Computed values

When the Wᵢ defect in zirconium(IV) silicate (ZrSiO₄) (I4₁/amd, no. 141) (in the lowest form on its migration path) is calculated with r2SCAN (remark: the supercell may bias an open shell's anisotropy; not checked against measurements), the lowest principal value of the defect elastic dipole, q = +2, Fermi energy at the valence-band maximum (expansion positive) is 13.9 eV, the second-largest principal value of the elastic dipole tensor P_ij at q = +2 with the Fermi level at the valence band edge (positive sign for expansion) is 15.0 eV and the largest principal value of the elastic dipole tensor in charge state +2 with the Fermi level at the VBM (positive for lattice expansion) is 27.4 eV. When an O atom (bonded to 1 In and 2 Ga; 3.56 Å from the defect) at an O vacancy holding one H (charge -1; as H on metal; the missing O was bonded to 1 In and 2 Ga; nearest metals Ga at 1.6 Å, In at 1.7 Å, Ga at 2.1 Å, Ga at 3.2 Å and Ga at 3.8 Å) in In-Ga-O in the amorphous phase (In:Ga at. ratio 1:2) is calculated with r2SCAN (remark: such values missed their lab check; a learned potential made the glass; metals trap two of the electrons, and in HSE06 such forms are almost never as stable as charge +1), the ¹⁷O C_Q is 5.05 MHz and the η (EFG) is 0.35. When the S(O) defect in hafnium zirconate (HfZrO₄) (Pc, no. 7) (polar orthorhombic phase, Hf and Zr in alternate (001) planes, charge +3, spin 1/2, on the O site with 2 Hf and 1 Zr at a mean 2.11 Å, about C1 symmetry, nucleus: Hf with 7 O at 2.06 to 2.35 Å and 1 S at 2.97 Å, 2.97 Å from the atom with the most spin) is calculated with HSE06 (remark: this charge is never the stable one; the isotropic part lacks core polarization), the ¹⁷⁷Hf A-tensor eigenvalue of smallest magnitude is 7.16 MHz, the ¹⁷⁷Hf principal hyperfine coupling constant (middle by magnitude) is 7.77 MHz and the hafnium-177 hyperfine interaction tensor eigenvalue farthest from zero is 11.1 MHz. We ran r²SCAN ΔSCF on r²SCAN+rVV10 geometries on a Cl atom (in Cl4Mo; bonded to Mo, and to Ir of the surface; Cl-Mo 2.50 Å, Cl-surface Ir 2.40 Å; one of 2 alike) of reacted MoCl5 (split into Cl4Mo (on Ir and O) and Cl (on Ir)) on Ir(111), with a quarter layer of O in fcc hollows (2×2) (coverage 0.98 per nm²) (remark: not checked against measurements; other products may be lower) and found that its Cl 2p3/2 binding energy shift relative to Cl bonded to H in gas-phase HCl (work function of the adsorbate-free surface added) is -3.61 eV, its Cl 2p3/2 BE shift, initial-state part (adsorbate-free surface WF added, reference: Cl bonded to H in gas-phase HCl) is 0.89 eV and its Cl 2p3/2 BE shift due to final-state effects, referenced to Cl bound to H in HCl vapor (WF of the adsorbate-free surface added to the BE) is -4.50 eV. We ran LDA on a superlattice of alternating (110) layers of rock-salt MgO and ZnO (3 and 1 cation planes in turn, stress-free, space group Pmmm, pseudocubic axes a ≤ b) (remark: not checked against measurements) and found that its cell parameter a is 4.177 angstrom, its lattice parameter b is 4.177 angstrom, its c is 4.174 angstrom, its V_cell/Z is 18.21 Å^3 and its max. cell-angle deviation from 90° is 0.1 degrees. We ran HSE06 on interstitial O in amorphous In-Ga-Zn oxide (In:Ga:Zn = 1:3:2) (at a site where it rests at charge 0 as a peroxide ion, with O bonded to Ga at 1.88 Å, Zn at 2.05 Å, and O bonded to Zn at 2.13 Å, In at 2.21 Å, Fermi level at the conduction band minimum, against ½O2) (remark: a learned potential made the glass; not checked against measurements, and a related check on crystals missed; one site in one model; includes a lasting rearrangement of the glass) and found that its E^f (q = 0) is 0.86 eV and its E^f (q = -2) is -1.31 eV. When the reaction Al(PMe3)2* + 3 F* → Al vacancy + AlF3(PMe3)2(g) at a top Al atom (originally bonded to 6 F) on sixfold-coordinated site on the α-AlF₃ (011̄2) surface (1.92 nm² cell) is calculated with r²SCAN+rVV10 (remark: not checked against measurements; a state may be metastable), the energy required for desorption of the etch product is 4.57 eV. When the reaction Cu(dmap)2* → Cu(dmap)* + dmap* on Al-terminated θ-CuAl2(001) precovered with 21.9 Cu per nm² (1.83 nm² cell, dmap: 1-dimethylamino-2-propoxide) is calculated with harmonic transition-state theory on RPBE//rev-vdW-DF2 (remark: the layer has a lower arrangement that the search missed; the saddle has no imaginary mode on a rigid slab; the layer rearranges into a lower form than its reference; the layer is metastable; may be too fast, as any rise to the separated fragments isn't counted), the log10 of the fraction of gas-phase collisions with the surface that lead to reaction at 300 °C is 0.0.